Computed values

Formula	Symmetry	Method	Volume [Å³ per atom]
SrInP	P4/nmm	DFT-HSE06	29.2
HoRu2Ge2	I4/mmm	DFT-PBEsol	17.4
Ba3Hf3As2P4	P-1	HISS	25.2
BiSF	Pnma	MACE-MPA-0+D3(BJ) (machine-learned potential)	18.2
YIr2P2	P4/nmm	r2SCAN+D3(BJ)-ATM	15.9
Pt2PdTeSe5	Cm	r2SCAN+D3(BJ)	21.1
Sc2ZrAlC	P4/mmm	DFT-r2SCAN	18.3
Cs2AgCoI5Cl	Cm	DFT-HSE06	40.4
K2TeI2Br2	Fmmm	AM05	41.2
Si2CGe	C2	DFT-PBEsol	14.9
Cd3HgS3Te	P1	DFT-PBEsol	27.1
Rh7Pt2	P-31m	DFT-PBEsol	13.9
NiPdZn10	Imm2	r2SCAN+rVV10	13.3
Ag2Cu2AlInGa2Se4Te4	C2	PET-MAD-S 1.6 (machine-learned potential)	26.8
CaPd4In2	P42/mnm	PET-OMAD-S (machine-learned potential)	18.9
Mn6Fe6Co2Ni	Cm	MACE-MPA-0 (machine-learned potential)	10.8